| crystal | space group | system | functional | Bader charge on Mn [e] | Mn magnetic moment [μB] | relaxation volume [Å^3] | minimum Mn-O distance [angstrom] | minimum Mn-Ir distance [angstrom] |
|---|---|---|---|---|---|---|---|---|
| IrO2 | P42/mnm | Mn_i | r2SCAN | 1.45 | 3.47 | 11.8 | 1.94 | 2.50 |